Calculated properties

We ran derived from HSE06, and from the study of self-trapping (r2SCAN+rVV10, with the carrier's self-interaction removed), with any spin-orbit correction on K2C2O4 (potassium ethanedioate) [Pbam] and found that its computed separation of the self-trapped hole level from the CBM (any SOC correction included in the gap) is 1.25 eV.
When Ti2MgB6 [P6/mmm] is calculated with r2SCAN meta-GGA, the enthalpy of formation is -0.79 eV per atom.
We ran r2SCAN meta-GGA on Pb2GaHf4NaN2 [P6_3/mmc] and found that its atomic volume is 18.3 Å3/atom.
When the Au2Ti4SiC2 (0001) surface [P6_3/mmc] is calculated with GGA-PBEsol, the surface formation energy is 0.95 J m-2.
We ran GGA-PBEsol on Y5Ge3C [P6_3/mcm] and found that its computed VBM–CBM gap is 0.00 eV.
We ran HSE06 hybrid DFT on Sn3HfMg2I14 [P1] and found that its atomic volume is 45.2 Å3/atom.
We ran GGA-PBEsol on SnZrO4 [P2/c] and found that its modulus of elasticity in shear is 72 GPa and its Young modulus is 189 GPa.
We ran r2SCAN meta-GGA on Eu2BeSi3 [P63/mmc] and found that its maximum atomic magnetic moment μ_max is 6.72 μB, its magnetic polarization J is 0.00 T, its absolute value of the spin polarization at EF is 0.00 % and its energy gain of the FM state over the most stable alternative spin configuration is -11 meV per magnetic atom.
When K28H26O [R3m] is calculated with GW (G₀W₀@r2SCAN), the computed VBM–CBM gap is 5.06 eV.
When Al2GaSe3 [P-3] is calculated with r2SCAN+D4, the magnetic moment per atom is 0.00 μB/atom.
We ran HSEsol on Mg4Te3S [Pmm2] and found that its computed direct gap Eg^dir is 2.64 eV, its computed band gap including spin-orbit coupling is 2.46 eV, its mass per unit volume is 3.55 g cm⁻³ and its decomposition energy (negative if stable) is 45 meV/atom.
We ran r2SCAN+U on Ti7Ca8H4O20 [P1] and found that its bulk modulus B is 127 GPa.
We ran HSEsol on Au2PdO4 [Fddd] and found that its computed VBM–CBM gap is 2.17 eV.
When the Ga3CdY2Ge (0001) surface [P-3m1] is calculated with RPBE, the energy of oxygen adsorption with the revised Perdew–Burke–Ernzerhof (RPBE) functional is 1.27 eV.
We ran r2SCAN, against HSE06's band edges on a H interstitial defect (H_i) in ScCu2YTe2Se2 [R3m] and found that its donor transition level below the conduction band minimum is 1.16 eV, its ionization energy of the deepest defect level, measured from the nearer band edge is 0.18 eV, its EA − EV is 0.18 eV and its defect formation energy of interstitial hydrogen in the +1 charge state for EF at the top of the valence band is 1.56 eV.
When Ti6MnC3O6 [P-31m] is calculated with r2SCAN meta-GGA, the enthalpy of formation is -2.19 eV per atom.
We ran r2SCAN meta-GGA on Ga2Rh3Ti [Cmme] and found that its modulus of elasticity in shear is 90 GPa and its Young modulus is 238 GPa.
We ran optB86b-vdW on PaTe3 [P2_1/m] and found that its enthalpy of formation is -0.74 eV per atom.
We ran r2SCAN meta-GGA on Pb2Ti3Zr3B [P-62m] and found that its atomic volume is 19.4 Å3/atom.
When the (110) surface of Y4Sb3O [P4/nmm] is calculated with GGA-PBEsol, the work function Φ is 3.22 eV.
We ran r2SCAN meta-GGA on the Mg8Ca3BaN8 (02-21) surface [P-3m1] and found that its IP is 3.01 eV.
When the (10-2) surface of Li9MgIrPd7In6 [P2] is calculated with r2SCAN+rVV10, the surface formation energy is 1.14 J m-2.
We ran r2SCAN+rVV10 on Bi2BaTe4 [Pnma] (elements: metals) and found that its minimum swap energy ΔE_swap over pairs of unlike atoms is 1.12 eV.
When MgNiO2 [I4/mmm] is calculated with HSE06 hybrid DFT, the computed VBM–CBM gap is 4.79 eV.